First-principles data

Within GGA-PBEsol, iron on the cobalt site (next to 8 Co, 2 Mo and 2 Ti) in Co6 Mo1 Ti1 (P4/mmm) (1 in every 24 substituted) is found to have a ΔE_sub of 0.2 eV. Arsenic on the germanium site (site 3 of 3) in Co6 Ge6 Zr1 (Immm) (1 in every 12 substituted) was studied in GGA-PBEsol, where its ΔE_sub equals 0.1 eV. Within optB86b-vdW, Ni substituting for Cu in Rh4CuAl3 (Pmmm) (1 in 4) (remark: doubtful: it includes the strain energy of another functional's geometry) is found to have a ΔE_sub of 0.2 eV. Lead on the tantalum site in Mo1 Nb2 P5 Ta2 (P-6m2) (1 in every 6 substituted) was studied in r²SCAN-L (remark: doubtful: it includes the strain energy of another functional's geometry), where its ΔE_sub equals 5.2 eV. Strontium on the calcium site in B1 Ca1 Ir1 (C2/m) (1 in every 12 substituted) was studied in PET-MAD-S 1.6 (machine-learned potential) (remark: doubtful), where its ΔE_sub equals 0.2 eV. Within rMS-RPBEl, boron on the carbon site in C6 Cs2 Fe1 Mn1 N6 (I4/mmm) (1 in every 12 substituted) (remark: doubtful: it includes the strain energy of another functional's geometry) is found to have a ΔE_sub of -0.1 eV. Within SevenNet-l3i5 (machine-learned potential), boron on the silicon site (site 4 of 8) in Ge1 Si4 Sn1 (Pm) (1 in every 16 substituted) is found to have a ΔE_sub of 1.0 eV. Phosphorus on the copper site in copper aluminum ditelluride (I-42d) (1 in every 8 substituted) was studied in DFT-LDA (remark: doubtful: it includes the strain energy of another functional's geometry), where its ΔE_sub equals 2.1 eV. Cobalt on the copper site in B1 C1 Cu1 Y1 (P4/nmm) (1 in every 8 substituted) was studied in r2SCAN meta-GGA, where its ΔE_sub equals -0.1 eV. Tungsten on the tantalum site in Co5 Ru1 Ta2 (Cmmm) (1 in every 8 substituted) was studied in r²SCAN+SOC (remark: doubtful: it includes the strain energy of another functional's geometry), where its ΔE_sub equals 0.7 eV. Within r²SCAN+D3(BJ), bromine on the selenium site (site 3 of 4) in Hf3 Se8 Ti1 (P-3m1) (1 in every 24 substituted) is found to have a ΔE_sub of -0.7 eV. Arsenic on the tellurium site (site 1 of 2) in Pt4 S3 Se3 Te2 (P1) (1 in every 4 substituted) was studied in rVV10, where its ΔE_sub equals 0.2 eV. Within SG4, aluminum on the zinc site (site 6 of 8) in S3 Te5 Zn8 (Pm) (1 in every 16 substituted) is found to have a ΔE_sub of 0.8 eV. Within HSE06 hybrid DFT, Na substituting for Zn in wurtzite ZnS (P63mc) (1 in 18) (remark: doubtful: it includes the strain energy of another functional's geometry) is found to have a ΔE_sub of 2.0 eV. Within rVV10, tungsten on the selenium site (site 1 of 3) in hafnium triselenide (P21/m) (1 in every 24 substituted) (remark: doubtful) is found to have a ΔE_sub of 1.7 eV. Within MS-PBEl, Co substituting for Pt in La2PtAuZn4 (Amm2) (1 in 4) (remark: doubtful: it includes the strain energy of another functional's geometry) is found to have a ΔE_sub of 2.2 eV. Within r²SCAN+SOC, scandium on the calcium site in Ca2 In8 Sn1 (Cmmm) (1 in every 6 substituted) (remark: doubtful: it includes the strain energy of another functional's geometry) is found to have a ΔE_sub of 0.2 eV. Within HSE06 hybrid DFT, gallium on the zinc site (next to 1 Ni and 2 Zn) in La2 Ni1 Zn3 (Pmm2) (1 in every 12 substituted) is found to have a ΔE_sub of -0.6 eV. Bismuth on the silicon site in Cu2 Ge1 La1 Si1 (I4mm) (1 in every 5 substituted) was studied in GGA-PBEsol, where its ΔE_sub equals 0.9 eV. Within r2SCAN meta-GGA, sulfur on the oxygen site (site 7 of 9) in α-La2W2O9 (1 in every 18 substituted) is found to have a ΔE_sub of 3.9 eV. Tantalum on the niobium site in N2 Nb1 Y1 (P63/mmc) (1 in every 8 substituted) was studied in r²SCAN+SOC (remark: doubtful: it includes the strain energy of another functional's geometry), where its ΔE_sub equals 0.1 eV. Within PET-OMat-S (machine-learned potential), Ga substituting for Hg in Cu2HgI4 (P-42m) (1 in 4) is found to have a ΔE_sub of 0.0 eV. Zinc on the tin site in L12 Pd3Sn (1 in every 8 substituted) was studied in SOGGA (remark: doubtful), where its ΔE_sub equals 1.1 eV. Within GGA-PBEsol, silicon on the gallium site in Ga1 Sc2 Zn1 (P4/mmm) (1 in every 8 substituted) is found to have a ΔE_sub of -0.1 eV. Within HSE06 hybrid DFT, gallium on the boron site (next to 2 As and 2 Sb) in As2 B5 P2 Sb1 (Imm2) (1 in every 25 substituted) (remark: doubtful: it includes the strain energy of another functional's geometry) is found to have a ΔE_sub of 1.4 eV. Within HSE06 hybrid DFT, Sn substituting for Ga (site 4 of 4) in Ga7Al3 (P-1) (1 in 28) (remark: doubtful: it includes the strain energy of another functional's geometry) is found to have a ΔE_sub of 0.3 eV. Niobium on the tantalum site (site 2 of 2) in O11 Sr1 Ta4 (P6322) (1 in every 8 substituted) was studied in r2SCAN meta-GGA, where its ΔE_sub equals 0.7 eV. Within GGA-PBEsol, silver on the gold site in Au1 Mn2 S4 (Fd-3m) (1 in every 4 substituted) is found to have a ΔE_sub of -0.2 eV. Within GGA-PBEsol, bismuth on the sulfur site (next to 1 Ag, 1 Cd and 2 In) in Ag1 Cd2 In1 S4 (Cm) (1 in every 16 substituted) is found to have a ΔE_sub of 2.0 eV. Within PET-MAD-S 1.6 (machine-learned potential), palladium on the vanadium site in D022 vanadium trialuminide (1 in every 9 substituted) is found to have a ΔE_sub of 0.3 eV. Bismuth on the hafnium site in Hf1 O6 Pt1 Sr2 (C2/m) (1 in every 4 substituted) was studied in HSE06 hybrid DFT (remark: doubtful: it includes the strain energy of another functional's geometry), where its ΔE_sub equals 9.7 eV. Within SevenNet-0 (machine-learned potential), K substituting for Ti (15-fold site) in Ti5Sn3 (P63/mcm) (1 in 20) is found to have a ΔE_sub of 2.2 eV.